Crystal  System  Functional  Remark  ΔBE(Ga 2p) relative to the Ga mean in the defect-free film [eV]
InGaZnO4 (amorphous, quench rate = 270 K/ps)  Ga atom (neighbours O at 1.85, 1.90, 1.97 and 2.02 Å; H at 1.72 Å; nearest metal Ga at 2.88 Å; 1.72 Å from the defect) at interstitial H (charge -1; as H on metal; nearest metals Ga at 1.7 Å, In at 2.0 Å, In at 2.7 Å, Ga at 3.1 Å and Ga at 3.1 Å)  LAK ΔSCF on r²SCAN geometries  not checked against measurements; a learned potential made the glass; usually not the lowest form at this charge; without the cell's charged background, about 0.2 eV higher per unit of positive charge  0.18